Simulation summary

PBEsol run on GaAl2P3 (P3m1) finished: atomic volume = 20.3 Å^3/atom
PBEsol run on K2BaIrO4 (I-4m2), (001)-plane biaxial strain: +1% finished: atomic volume = 17.5 Å^3/atom